| Crystal | Space group | System | Theory | Volume [Å³ per atom] |
|---|---|---|---|---|
| tetragonal Sr₂CdPBi | P4/mmm, #123 | - | r2SCAN | 33.4 |
| FeCu2Pt2Pd4 | Imm2 | - | PBEsol | 13.8 |
| monoclinic CrNbMo₂W₂C₆ | Cm, #8 | -1.2% biaxial strain in the (001) plane | r2SCAN | 10.1 |
| cubic AuPd₂Mn | Fm-3m, #225 | - | TM | 15.3 |